We ran Boltzmann equation in the hybrid HSE06 on ordered Sr0.25Ca0.75O [Pm-3m] (temperature: 300) and found that its mean lattice thermal conductivity at 300 K by the Boltzmann equation in HSE06 is 10.50 W/(m K), its lattice thermal conductivity in its worst direction at 300 K by the Boltzmann equation in HSE06 is 10.50 W/(m K), its ratio of the best direction's lattice thermal conductivity to the worst's at 300 K by the Boltzmann equation in HSE06 is 1.00, its mean width of the phonons, as a share of their frequency, at 300 K by the Boltzmann equation in HSE06 is 2.97 % and its share of the lattice thermal conductivity that is tunnelling between modes at 300 K by the Boltzmann equation in HSE06 is 3.69 %. We ran Boltzmann equation in the hybrid HSE06+D3 on ZrSnTe4 [Cmc2_1] (temperature: 300) (remark: k-mesh untested) and found that its mean lattice thermal conductivity at 300 K by the Boltzmann equation in HSE06 is 3.16 W/(m K), its lattice thermal conductivity in its worst direction at 300 K by the Boltzmann equation in HSE06 is 1.37 W/(m K) and its ratio of the best direction's lattice thermal conductivity to the worst's at 300 K by the Boltzmann equation in HSE06 is 4.24. When AgAlTe2 [I-42d] (temperature: 300) is calculated with Boltzmann equation in the hybrid HSE06, the mean lattice thermal conductivity at 300 K by the Boltzmann equation in HSE06 is 1.97 W/(m K), the lattice thermal conductivity in its worst direction at 300 K by the Boltzmann equation in HSE06 is 1.88 W/(m K), the ratio of the best direction's lattice thermal conductivity to the worst's at 300 K by the Boltzmann equation in HSE06 is 1.07 and the mean width of the phonons, as a share of their frequency, at 300 K by the Boltzmann equation in HSE06 is 2.22 %. We ran Boltzmann equation in the hybrid HSE06 on La6MoO12 [R-3] (temperature: 300) and found that its mean lattice thermal conductivity at 300 K by the Boltzmann equation in HSE06 is 2.39 W/(m K), its lattice thermal conductivity in its worst direction at 300 K by the Boltzmann equation in HSE06 is 2.24 W/(m K), its ratio of the best direction's lattice thermal conductivity to the worst's at 300 K by the Boltzmann equation in HSE06 is 1.20, its mean width of the phonons, as a share of their frequency, at 300 K by the Boltzmann equation in HSE06 is 4.01 % and its share of the lattice thermal conductivity that is tunnelling between modes at 300 K by the Boltzmann equation in HSE06 is 19.65 %. When La2O2Te [I4/mmm] (temperature: 300) is calculated with Boltzmann equation in the hybrid HSE06, the mean lattice thermal conductivity at 300 K by the Boltzmann equation in HSE06 is 7.30 W/(m K), the lattice thermal conductivity in its worst direction at 300 K by the Boltzmann equation in HSE06 is 3.95 W/(m K), the ratio of the best direction's lattice thermal conductivity to the worst's at 300 K by the Boltzmann equation in HSE06 is 2.28, the mean width of the phonons, as a share of their frequency, at 300 K by the Boltzmann equation in HSE06 is 1.68 % and the share of the lattice thermal conductivity that is tunnelling between modes at 300 K by the Boltzmann equation in HSE06 is 1.57 %. When Ag2CuGeO4 [C2/m] (temperature: 300) is calculated with Boltzmann equation in the hybrid HSE06 (remark: without scattering by spins), the mean lattice thermal conductivity at 300 K by the Boltzmann equation in HSE06 is 16.28 W/(m K), the lattice thermal conductivity in its worst direction at 300 K by the Boltzmann equation in HSE06 is 7.43 W/(m K) and the ratio of the best direction's lattice thermal conductivity to the worst's at 300 K by the Boltzmann equation in HSE06 is 3.01. When monoclinic Sr2SiO4 (temperature: 300) is calculated with Boltzmann equation in the hybrid HSE06, the mean lattice thermal conductivity at 300 K by the Boltzmann equation in HSE06 is 1.67 W/(m K), the lattice thermal conductivity in its worst direction at 300 K by the Boltzmann equation in HSE06 is 1.40 W/(m K), the ratio of the best direction's lattice thermal conductivity to the worst's at 300 K by the Boltzmann equation in HSE06 is 1.47, the mean width of the phonons, as a share of their frequency, at 300 K by the Boltzmann equation in HSE06 is 3.54 % and the share of the lattice thermal conductivity that is tunnelling between modes at 300 K by the Boltzmann equation in HSE06 is 25.92 %. We ran Boltzmann equation in the hybrid HSE06 on chalcopyrite MgSiAs2 (temperature: 300) and found that its mean lattice thermal conductivity at 300 K by the Boltzmann equation in HSE06 is 20.01 W/(m K), its lattice thermal conductivity in its worst direction at 300 K by the Boltzmann equation in HSE06 is 19.90 W/(m K), its ratio of the best direction's lattice thermal conductivity to the worst's at 300 K by the Boltzmann equation in HSE06 is 1.01, its mean width of the phonons, as a share of their frequency, at 300 K by the Boltzmann equation in HSE06 is 0.53 % and its share of the lattice thermal conductivity that is tunnelling between modes at 300 K by the Boltzmann equation in HSE06 is 0.62 %.